Simulation summary

* monoclinic TlInO2(OH)2 in No. 6: G0W0 with spin-orbit coupling theoretical bandgap 2.36 eV